DFT results

[ωB97M-V//r²SCAN+rVV10] low-cristobalite SiO2(101) with 4.9 single silanol groups per square nanometre, reaction O-Hf(NEtMe)3* + MeNH2 → O-Hf(NHMe)(NEtMe)2* + HNEtMe (co-reactant's ligand exchange; following O-H* + Hf(NEtMe)4 → O-Hf(NEtMe)3* + HNEtMe; the grafted Hf is bonded to one O and one OH of the surface), surface supercell of 1.63 nm² (remark: r2SCAN+rVV10 missed its lab check on barriers; a barrierless path may exist; a lower path may exist): barrier height referenced to the adsorbed state = 1.16 eV, apparent barrier referenced to separated reactants = 0.42 eV
[r²SCAN with a full core hole] amorphous Ga2O3 (a-Ga2O3), O atom (neighbours Ga at 1.84 Å (which has 4 O), Ga at 1.95 Å (5 O), Ga at 1.99 Å (6 O)), pristine, quenched model 1, 1 eV broadening, energies calibrated against the measured ZnO peak (remark: not checked against measurements; a learned potential made the glass): O K-edge XAS peak cross-section (1st of 2 peaks) = 1.16 Mb, σ_peak (O K-edge, 2nd of 2 peaks) = 1.03 Mb
[CCSD(T)//ωB97X-D3(BJ)] gas-phase dissociative ionization e⁻ + ZrCpH → ZrCp + H⁺ + 2 e⁻ (remark: not checked against measurements; a ground state's spin is unsure): thermochemical threshold Eth(0 K) = 16.87 eV
[PBE0-D3(BJ)//ωB97X-D3(BJ)] the gas-phase dissociation PtOF → PtF + O (remark: not checked against measurements; a ground state's spin is unsure): bond cleavage energy at 0 K = 4.39 eV
[HISS] O vacancy with added NH near the interface of amorphous HfO2 on amorphous In2O3, depth in a-In2O3 = 2.4 Å, relative to interface 1 (remark: one site in one model; a lower structure may be missing; not checked against measurements): E_bind relative to a free NH radical (Fermi energy at the CBM of amorphous In2O3, positive for exothermic binding) = 2.72 eV
[LAK ΔSCF on r²SCAN geometries] amorphous InGaZnO4 of low density (4.75 g/cm³), Ga atom (neighbours O at 1.83, 1.89, 1.90, 2.02 and 2.12 Å; nearest metal Zn at 2.90 Å), defect-free, quenched sample 6 (remark: not checked against measurements; a learned potential made the glass): EB(Ga 2p) − ⟨EB(Ga 2p, defect-free film)⟩ = -0.12 eV
[DFT (r2SCAN)] amorphous indium gallium zinc oxide with an atomic ratio of In:Ga:Zn = 4:1:1, In atom (with a share of the trapped electrons; neighbours O at 2.09, 2.18, 2.19 and 2.43 Å; nearest metal Zn at 2.64 Å; 1.78 Å from the defect) at an O vacancy holding one H (charge -1; as H on metal; the missing O was bonded to 2 In, 1 Ga and 1 Zn; nearest metals Zn at 1.8 Å, In at 1.8 Å, Zn at 2.5 Å, In at 2.7 Å and In at 3.5 Å) (remark: not checked against measurements; a learned potential made the glass; it may ionize in a larger cell; metals trap two of the electrons, and in HSE06 such forms are almost never as stable as charge +1; without the cell's charged background, about 0.2 eV higher per unit of positive charge; with the core hole its sign may differ): initial-state In 1s core-level binding energy shift relative to the In average in the defect-free film = 0.12 eV, initial-state In 1s core-level binding energy shift relative to the same atom in the defect-free structure = -0.11 eV
[r²SCAN+rVV10 + harmonic transition-state theory on rescaled rev-vdW-DF2 geometries and vibrations] outward migration of nitrogen at the Mo(321) stepped surface, 1.8 N/nm², most stable site at 2.15–4.3 Å depth → most stable site at depth ≤ 2.15 Å: decadic logarithm of the 200 °C rate coefficient in s⁻¹ = 2.5, decadic logarithm of the 300 °C rate coefficient in s⁻¹ = 4.3, decadic logarithm of the 400 °C rate coefficient in s⁻¹ = 5.6
[HSE06 on r²SCAN geometries] gallium zinc oxide (amorphous, 1 Ga per 5 Zn), Ga atom (neighbours O at 1.81, 1.85 and 1.91 Å; nearest metal Zn at 2.76 Å; 1.59 Å from the defect) with the most spin in its sphere at an O vacancy (charge +1; the missing O was bonded to 2 Ga and 1 Zn; nearest metals Ga at 1.6 Å, Zn at 1.8 Å, Ga at 2.1 Å, Zn at 3.4 Å and Zn at 3.4 Å) (remark: not checked against measurements; a learned potential made the glass; this method's Ga and In couplings were 30 to 70% too small in two measured radicals; the isotropic part lacks core polarization; this form is never the stable one in HSE06): a_iso for ⁶⁹Ga = 1747 MHz, gallium-69 principal hyperfine value of least magnitude = 1670 MHz, ⁶⁹Ga hyperfine principal value (intermediate in magnitude) = 1672 MHz, principal ⁶⁹Ga hyperfine coupling constant of largest magnitude = 1899 MHz
[r²SCAN-D4//ωB97X-D3(BJ)] polar dissociation of an isolated WHF2 molecule to WF2⁺ and H⁻ by electron impact (remark: not checked against measurements; a ground state's spin is unsure): thermochemical threshold Eth(0 K) = 10.38 eV
[r²SCAN+rVV10] β-Si3N4(0001) with 6.0 NH2 and 6.0 NH per nm², etch step (*N)2SiF2 + FNO(g) → (*N)SiF3 + *N(NO) (FNO breaking the Si-N back bond; once the site has reacted with 1 HF; the site also has a dative bond to *NH2), 1.50 nm² cell (remark: not checked against measurements; other bonds change too): energy of reaction at the most stable site found, referenced to the separated reactants = -0.90 eV
[r²SCAN + a Boltzmann size-effect model] SrNi3Ge2 in P63/mmc, (10-10) top surface, current along [-12-10], single crystal with fully diffuse surfaces (remark: not checked against measurements; its bulk resistivity comes from a calculation that missed its lab check): resistivity of a 5 nm wide square wire at 295 K = 21.7 micro-ohm cm, resistivity of a 10 nm wide square wire at 295 K = 15.0 micro-ohm cm, resistivity of a 20 nm wide square wire at 295 K = 11.5 micro-ohm cm
[one-shot HSE06 on r²SCAN+rVV10 orbitals and geometries] a free-standing (-101) film of 7 cation layers cut from monoclinic (P21/c) Hf0.5Zr0.5O2, Hf and Zr in alternate planes, bare (remark: not checked against measurements): surface energy σ (mean of both faces) = 1.4 J/m², energy with respect to the bulk monoclinic (P21/c) phase = 443.9 meV per cation
[PBEsol on HSE06 geometries] wurtzite GaN, defect pair of the F interstitial and P replacing N, charge 0, spin 1/2, about Cs symmetry, nucleus: P with 1 F at 2.07 Å and 4 Ga at 2.25 to 2.35 Å, part of the defect and with the most spin (remark: this charge is never the stable one): Voronoi spin population of the atom = 0.353 electrons
[DFT-PBEsol] o-ZrO2 (Pca2₁, polar), coherent (nucleation-free) switching through Pbcm, oxygen shifting across the cation planes, (111) film, 0% biaxial strain (remark: not checked against measurements): ferroelectric switching barrier = 138.3 meV per formula unit, half of the polarisation reversal 2P_s along the c-axis = 66.2 μC cm⁻²
[rev-vdW-DF2] NO adsorbed on Rh(211): minimum adsorbate–surface N–Rh distance = 1.93 Å, N–O bond length in the adsorbate = 1.19 Å